First-principles data

Compound; System; Method; Remark; Zero-point correction to the forward barrier (with hydrogen) [eV]; Zero-point correction to the forward barrier (with deuterium) [eV]; Zero-point correction to the reverse barrier (with hydrogen) [eV]; Zero-point correction to the reverse barrier (with deuterium) [eV]; Zero-point correction to the reaction energy (with hydrogen) [eV]; Zero-point correction to the reaction energy (with deuterium) [eV]
Ge dangling bond with two Ge and one O back bonds near the Ge(001)/GeO2 interface; 0.9 Å into the Ge from interface 1, total charge +1, reaction: Ge-H + H on an anion → bare Ge + H2; DFT (r2SCAN); "one path at one site in one model; the reactants have a lower arrangement; only H's modes are counted; not checked against measurements"; -0.127; -0.090; -0.006; -0.004; -0.121; -0.086
regular N atom near the interface of nitrided SiO2 on the polar faces of 4H-SiC; 1.1 Å into the amorphous SiO2 from interface 1, the Si face, (0001), of 4H-SiC against nitrided SiO2, total charge +1, reaction: H in a bond of the channel → H on the interface's N; DFT (r2SCAN); "one path at one site in one model; the products have a lower arrangement; only H's modes are counted; not checked against measurements"; -0.105; -0.074; -0.176; -0.124; 0.071; 0.050
regular In-O bonding site near the all-amorphous interface of Al2O3 on In3GaZn2O8; 1.7 Å into the amorphous In3GaZn2O8 from interface 1, total charge 0, reaction: In-O + H2 → In-H + H-O; DFT (r2SCAN); "one path at one site in one model; may include a change elsewhere in the stack; the end is hardly a minimum; only H's modes are counted, with one too many at the saddle; not checked against measurements"; -0.036; -0.025; -0.041; -0.029; 0.005; 0.004
a C dangling bond (backed by three Si) near the interface of Al2O3 on 4H-SiC(0001); 0.9 Å into the 4H-SiC from interface 2, the C face, (000-1), of 4H-SiC against Al2O3, total charge +1, reaction: among the atoms of C-H + H in a bond of the channel, a step that breaks C-Si, C-H and Al-H and forms C-H and C-Al; DFT (r2SCAN); "one path at one site in one model; a more direct path may be much lower; the reactants have a lower arrangement; the products have a lower arrangement; only H's modes are counted; the same calculation in HSE06 missed its lab check"; -0.139; -0.099; -0.130; -0.092; -0.010; -0.007
oxygen vacancy (V_O) close to the interface between amorphous Al2O3 and amorphous InGaZnO4; 6.4 Å into the amorphous InGaZnO4 from interface 1, total charge 0, reaction: the O vacancy + H2 → 2 H on its cations; DFT (r2SCAN); "one path at one site in one model; an end point may not be fully relaxed; more than one step, with one saddle converged; the path dips below its end; only H's modes are counted, with one too many at the saddle; not checked against measurements"; -0.093; -0.066; -0.059; -0.042; -0.035; -0.024
an N dangling bond (backed by three Ga) near the interface of SiO2 on the polar faces of Al0.25Ga0.75N; 1.0 Å into the Al0.25Ga0.75N from interface 2, the N face, (000-1), of Al0.25Ga0.75N against SiO2, total charge 0, reaction: N• + H2 → N-H + H; DFT (r2SCAN); "one path at one site in one model; only H's modes are counted; not checked against measurements"; -0.094; -0.067; -0.062; -0.044; -0.032; -0.023
threefold-coordinated Ge with a dangling bond, bonded to two Ge and one Si, near the interface of SiO2 on strain-relaxed Si0.25Ge0.75(001); 0.5 Å into the Si0.25Ge0.75 from interface 2, total charge +1, reaction: Ge-H + H on an anion → bare Ge + H2; DFT (r2SCAN); "one path at one site in one model; only H's modes are counted; the same calculation in HSE06 missed its lab check"; -0.115; -0.081; 0.049; 0.035; -0.164; -0.116
AsGaIn≡As• defect near the interface of Al2O3 on As-ended In0.5Ga0.5As(001); 1.3 Å into the In0.5Ga0.5As from interface 1, the upper As-terminated (001) face of In0.5Ga0.5As against Al2O3, total charge 0, reaction: As-H + HF → As-F + H2; DFT (r2SCAN); "one path at one site in one model; an end point may not be fully relaxed; more than one step, with one saddle converged; the path dips below its start; only H's modes are counted, with one too many at the saddle; not checked against measurements"; -0.107; -0.076; -0.003; -0.002; -0.104; -0.074
SiO2/Si0.75Ge0.25(001) strained to Si; Si dangling bond (backed by two Si and one Ge, a centre of the Pb family) near the interface, 0.9 Å into the Si0.75Ge0.25 from interface 1, total charge 0, reaction: Si-Cl + H2O → Si-OH + HCl; DFT (r2SCAN); "one path at one site in one model; only H's modes are counted, with one too many at the saddle; not checked against measurements"; -0.032; -0.023; 0.082; 0.058; -0.114; -0.081
oxygen vacancy (V_O) close to the interface between amorphous HfO2 and amorphous In3GaZn2O8; 1.2 Å into the amorphous HfO2 from interface 2, total charge +1, reaction: H in the O vacancy → the vacancy + H on a nearby anion; DFT (r2SCAN); "one path at one site in one model; the products have a lower arrangement; only H's modes are counted; not checked against measurements"; -0.069; -0.049; -0.148; -0.105; 0.080; 0.056
a Si dangling bond (backed by two Si and one Ge) near the interface of HfO2/SiO2 on Si0.75Ge0.25(001) strained to Si; 0.4 Å into the Si0.75Ge0.25 from interface 1, the upper (001) face of Si0.75Ge0.25 against SiO2, total charge +1, reaction: Si-H + H in a bond of the channel → bare Si + H2; DFT (r2SCAN); "one path at one site in one model; the reactants have a lower arrangement; only H's modes are counted; the same calculation in HSE06 missed its lab check"; -0.058; -0.041; -0.005; -0.004; -0.053; -0.038
SiO2 on Si(001) (model 2); Si dangling bond (backed by three Si, a model of the Pb1 centre) near the interface, 1.1 Å into the Si from interface 2, total charge -1, reaction: Si-H → H in one of that atom's back bonds; DFT (r2SCAN); "one path at one site in one model; the bonds that change differ from those named; only H's modes are counted; the same calculation in HSE06 missed its lab check"; -0.060; -0.042; -0.077; -0.055; 0.017; 0.012
oxygen vacancy (V_O) close to the interface between amorphous SiO2 and amorphous InGaZnO4; 1.3 Å into the amorphous InGaZnO4 from interface 1, total charge +2, reaction: H in the O vacancy + H on a nearby anion → the vacancy + H2; DFT (r2SCAN); "one path at one site in one model; only H's modes are counted; not checked against measurements"; -0.101; -0.071; -0.020; -0.014; -0.080; -0.057
an N dangling bond (backed by two Si) near the interface of Si2N2O on Si(001); 4.6 Å into the amorphous Si2N2O from interface 1, total charge +1, reaction: N-H + H on an anion → bare N + H2; DFT (r2SCAN); "one path at one site in one model; only H's modes are counted; not checked against measurements"; -0.269; -0.190; -0.088; -0.062; -0.181; -0.128
Si dangling bond (Si_2O≡Si•) near the interface of the HfO2/SiO2 stack with Si(001) (model 2); 0.5 Å into the Si from interface 1, the upper (001) face of Si against SiO2, total charge +1, reaction: Si-H + H in a bond of the channel → bare Si + H2; DFT (r2SCAN); "one path at one site in one model; only H's modes are counted; the same calculation in HSE06 missed its lab check"; -0.084; -0.060; 0.028; 0.020; -0.112; -0.080
an O vacancy near the interface of orthorhombic HfO2(100) on amorphous SiO2; 0.7 Å into the orthorhombic HfO2 from interface 1, total charge +1, reaction: H in the O vacancy → the vacancy + H on a nearby anion; DFT (r2SCAN); "one path at one site in one model; only H's modes are counted; not checked against measurements"; 0.032; 0.023; -0.069; -0.049; 0.101; 0.071
an O vacancy near the interface of amorphous HfO2 on amorphous InGa3Zn2O8; 2.6 Å into the amorphous InGa3Zn2O8 from interface 2, total charge +2, reaction: H in the O vacancy + H on a nearby anion → the vacancy + H2; DFT (r2SCAN); "one path at one site in one model; the reactants have a lower arrangement; only H's modes are counted; not checked against measurements"; -0.110; -0.078; -0.025; -0.017; -0.085; -0.060
oxygen vacancy (V_O) close to the interface between amorphous Al2O3 and amorphous InGa3Zn2O8; 0.4 Å into the amorphous Al2O3 from interface 2, total charge +1, reaction: H in the O vacancy → the vacancy + H on a nearby anion; DFT (r2SCAN); "one path at one site in one model; the products have a lower arrangement; only H's modes are counted; not checked against measurements"; -0.078; -0.055; -0.154; -0.109; 0.076; 0.054
oxygen vacancy (V_O) close to the interface between amorphous HfO2 and amorphous InGaZnO4; 1.9 Å into the amorphous HfO2 from interface 1, total charge +2, reaction: H in the O vacancy + H on a nearby anion → the vacancy + H2; DFT (r2SCAN); "one path at one site in one model; the reactants have a lower arrangement; only H's modes are counted; not checked against measurements"; -0.157; -0.111; -0.048; -0.034; -0.109; -0.077
normal O site near the interface of an amorphous HfO2 film on amorphous In2O3; 4.2 Å into the amorphous In2O3 from interface 2, total charge +1, reaction: O-H → H on another O, sought towards the channel's middle; DFT (r2SCAN); "one path at one site in one model; an end point may not be fully relaxed; may include a change elsewhere in the stack; the path dips below its end; the reactants have a lower arrangement; only H's modes are counted; not checked against measurements"; -0.136; -0.097; -0.139; -0.098; 0.003; 0.002
a Si dangling bond (backed by two Si and one O) near the interface of Al2O3 on Si(001); 0.6 Å into the Si from interface 1, the upper (001) face of Si against Al2O3, total charge 0, reaction: Si• + HCl → Si-Cl + H; DFT (r2SCAN); "one path at one site in one model; the released atom ends up bonded, not free; the products have a lower arrangement; only H's modes are counted; not checked against measurements"; -0.125; -0.088; -0.091; -0.065; -0.034; -0.024
near-interface N dangling bond back-bonded to three Ga atoms in Al2O3/GaN(0001); 1.1 Å into the GaN from interface 2, the N face, (000-1), of GaN against Al2O3, total charge 0, reaction: among the atoms of N• + H2, a step that breaks N-H and forms N-H; DFT (r2SCAN); "one path at one site in one model; a more direct path may be much lower; only H's modes are counted; not checked against measurements"; 0.000; 0.000; 0.000; 0.000; 0.000; 0.000
Ge DB backed by three Ge atoms near the Ge(001)/Al2O3 interface; 0.7 Å into the Ge from interface 1, the upper (001) face of Ge against Al2O3, total charge 0, reaction: Ge• + H2 → Ge-H + H; DFT (r2SCAN); "one path at one site in one model; the released atom ends up bonded, not free; only H's modes are counted; not checked against measurements"; -0.015; -0.011; -0.151; -0.107; 0.135; 0.096
a regular Al-O bond near the interface of amorphous Al2O3 on amorphous InGaZn4O7; 2.9 Å into the amorphous Al2O3 from interface 1, total charge 0, reaction: Al-O + H2 → Al-H + H-O; DFT (r2SCAN); "one path at one site in one model; the reactants have a lower arrangement; only H's modes are counted, with one too many at the saddle; not checked against measurements"; -0.018; -0.013; -0.048; -0.034; 0.030; 0.021
near-interface V_O, a-Al2O3 on bixbyite In2O3(001); 1.9 Å into the amorphous Al2O3 from interface 2, total charge 0, reaction: the O vacancy + H2 → 2 H on its cations; DFT (r2SCAN); "one path at one site in one model; may include a change elsewhere in the stack; only H's modes are counted, with one too many at the saddle; not checked against measurements"; -0.141; -0.100; -0.164; -0.116; 0.023; 0.016
an O vacancy near the interface of amorphous Al2O3 on β-Ga2O3(-201); 0.7 Å into the amorphous Al2O3 from interface 2, total charge +1, reaction: H in the O vacancy → the vacancy + H on a nearby anion; DFT (r2SCAN); "one path at one site in one model; the end is hardly a minimum; the products have a lower arrangement; only H's modes are counted, with one too many at the saddle; not checked against measurements"; 0.008; 0.006; -0.046; -0.033; 0.054; 0.038
N-vacancy defect near the interface between Al2SiO5 and GaN(0001); 1.5 Å into the GaN from interface 1, the Ga face, (0001), of GaN against Al2SiO5, total charge +1, reaction: the N vacancy + H2 → 2 H on its cations; DFT (r2SCAN); "one path at one site in one model; only H's modes are counted; not checked against measurements"; -0.092; -0.065; -0.042; -0.030; -0.050; -0.035
N vacancy near the interface of Si3N4 on polar Al0.25Ga0.75N surfaces; 3.9 Å into the Al0.25Ga0.75N from interface 1, the metal face, (0001), of Al0.25Ga0.75N against Si3N4, total charge +2, reaction: H in the N vacancy → the vacancy + H on a nearby anion; DFT (r2SCAN); "one path at one site in one model; the products have a lower arrangement; only H's modes are counted; not checked against measurements"; -0.015; -0.011; -0.168; -0.119; 0.154; 0.109
Si4O5N2 on (001) silicon; Si dangling bond (backed by three Si, a centre of the Pb family) near the interface, 0.9 Å into the Si from interface 1, total charge 0, reaction: Si-H + H′2 → Si-H′ + HH′; DFT (r2SCAN); "one path at one site in one model; only H's modes are counted; the same calculation in HSE06 missed its lab check"; -0.119; -0.084; -0.109; -0.077; -0.010; -0.007
a regular O atom near the interface of amorphous HfO2 on amorphous InGaZn4O7; 2.7 Å into the amorphous InGaZn4O7 from interface 1, total charge +1, reaction: O-H → H on another O, sought towards the channel's middle; DFT (r2SCAN); "one path at one site in one model; only H's modes are counted, with one too many at the saddle; not checked against measurements"; -0.104; -0.074; -0.108; -0.077; 0.004; 0.003
near-interface N dangling bond with two Si back bonds for Si3N4 on polar-oriented GaN; 3.3 Å into the amorphous Si3N4 from interface 2, the N face, (000-1), of GaN against Si3N4, total charge 0, reaction: N• + H2 → N-H + H; DFT (r2SCAN); "one path at one site in one model; the released atom ends up bonded, not free; more than one step, with one saddle converged; only H's modes are counted; not checked against measurements"; -0.078; -0.055; -0.296; -0.210; 0.218; 0.154
regular Si-O bond near the interface of orthorhombic Hf0.5Zr0.5O2(100) on amorphous SiO2; 0.6 Å into the amorphous SiO2 from interface 1, total charge 0, reaction: among the atoms of Si-O + H2O, a step that breaks Hf-O, Hf-O and O-H and forms Hf-O and O-H; DFT (r2SCAN); "one path at one site in one model; a more direct path may be much lower; only H's modes are counted, with one too many at the saddle; not checked against measurements"; -0.102; -0.072; -0.074; -0.053; -0.028; -0.020